First-principles data

CuGa2Rh (No. 67) was studied in r2SCAN, for the best-conducting or the mean polarisation, where its photon energy at which the imaginary part of the interband dielectric function reaches 1 (highest-conductivity polarization or polarization average) equals 0.34 eV.

Within r2SCAN, from the optical spectrum, L10 CoPt (P4/mmm) is found to have a ħω_p (Drude) of 6.97 eV.

Within r²SCAN, GeTa2V3 (No. 194) is found to have an incompressibility of 199 GPa.

Within r²SCAN, C6Na (No. 191) is found to have an enthalpy of formation of 0.0 eV atom⁻¹.